Computed values

A film, in (110) orientation, of AlGd (about 8 Å thick, with Ga for the outermost Al) was studied in DFT-r2SCAN, where its net spin moment equals 3.9 μB/atom.
The (110) surface of CoPtNi2Al4 in P4mm (4.1 Å film) was studied in PBEsol+SOC, where its net spin moment equals 0.2 μB/atom.
Within PBEsol+U, tetragonal Cr2ReO6 in P4_2/mnm, tetragonal is found to have a net spin moment of 0.8 μB/atom.
the orthorhombic CuRb2Cl2Br2 (001) surface in Cmce, orthorhombic (3.6 Å film) was studied in DFT-r2SCAN, where its net spin moment equals 0.1 μB/atom.
A (110) film of Sc2HfCu (about 9 Å thick (on the ordered crystal's own axes), with Mn for the outermost Cu) was studied in DFT-HSE06, where its net spin moment equals 0.4 μB/atom.
orthorhombic VTiO4 in Pmma, orthorhombic was studied in vdW-DF2, where its net spin moment equals 0.2 μB/atom.
the triclinic VO2 (010) surface in P-1, triclinic (15.0 Å film) was studied in DFT-PBEsol, where its net spin moment equals 0.3 μB/atom.
Within r2SCAN+rVV10, the orthorhombic FeTaSi (100) surface in Pnma, orthorhombic (12.2 Å film) (remark: doubtful) is found to have a net spin moment of 0.3 μB/atom.
the tetragonal Rh2UGe2 (100) surface in P4/nmm, tetragonal (4.1 Å film) was studied in DFT-HSE06 (remark: not the ground state), where its net spin moment equals 0.4 μB/atom.
monoclinic Ni6Au5PdCo2 in C2, monoclinic was studied in DFT-PBEsol, where its net spin moment equals 0.5 μB/atom.
tetragonal Au3V2 in P4/nmm, tetragonal was studied in DFT-PBEsol (remark: doubtful: the cells may be in different spin or electronic states, so their differences needn't come from the stated change), where its net spin moment equals 0.2 μB/atom.
Within DFT (LDA), the tetragonal CoRh (100) surface in I4_1/amd, tetragonal (5.4 Å film) is found to have a net spin moment of 1.1 μB/atom.
Within DFT-PBEsol, monoclinic Ni12CoMn2 in C2/m, monoclinic is found to have a net spin moment of 0.8 μB/atom.
Within DFT-PBEsol, the tetragonal NpAsS (100) surface in P4/nmm, tetragonal (7.6 Å film) is found to have a net spin moment of 1.3 μB/atom.
the tetragonal Co2CsS2 (101) surface in I4/mmm, tetragonal (10.7 Å film) was studied in DFT-r2SCAN, where its net spin moment equals 1.0 μB/atom.
A film, in (110) orientation, of FeMn2Ge (about 8 Å thick) was studied in DFT-PBEsol (remark: doubtful), where its net spin moment equals 0.8 μB/atom.